Calculated properties

bare C54-phase TiSi$_{2}$(001), surface Ti atom (bonded to 8 Si, and to C of the adsorbate; 0.1 Å above the adsorbate-free surface's top heavy atom) beside intact adsorbed MgCp2, areal coverage of 0.64 per square nanometer / PBEsol ΔSCF on r2SCAN+rVV10 geometries (remark: its lab check passed, but had no case like this; the thin slab distorts; the surface is metastable, as it has a lower form; partly dissociated, with a bond stretched by over 18%; its calibration, in a metal, may not carry over) / titanium 2p3/2 electron binding energy below the Fermi level after calibration against a single experimental peak 454.03 eV
clean TiN(100), surface Ti atom (bonded to 5 N, and to Co of the adsorbate; 0.1 Å below the adsorbate-free surface's top heavy atom) beside intact adsorbed CoCp(CO)2, areal coverage of 0.86 per square nanometer / PBEsol ΔSCF on r2SCAN+rVV10 geometries (remark: its lab check passed, but had no case like this; partly dissociated, with a bond stretched by over 18%; its calibration, in a metal, may not carry over) / titanium 2p3/2 electron binding energy below the Fermi level after calibration against a single experimental peak 454.89 eV